At the DFT-r2SCAN level, Li3GeSb3Te7 (P3m1) shows a density of 5.33 g/cm³, an energy above competing phases of 60 meV/atom and a cohesive energy of 2.70 eV/atom.